Calculated properties

crystal; case; functional; remark; isotropic ⁷³Ge hyperfine coupling a [MHz]; axial ⁷³Ge hyperfine coupling b (A∥ = a + 2b) [MHz]
germanium-I; defect pair of substitutional Ga and substitutional N, at the measured lattice, charge -1, spin 1/2, about C3v symmetry, nucleus: Ge with 1 N at 2.08 Å and 3 Ge at 2.50 Å, with the most spin, mean of 3 alike; r2SCAN on HSE06 geometries; "the cell is far too small for this state; sensitive to the k-mesh; the isotropic part lacks core polarization"; -66.7; -2.07